Task: estimate the r²SCAN+rVV10 result for KB18N18(N3) in No. 6.
Answer: volume 10.2 Å³/atom

Q: What does DFT-r2SCAN give for vanadium tungsten nitride (V3WN4) in No. 187?
A: The volume is 8.9 Å³/atom.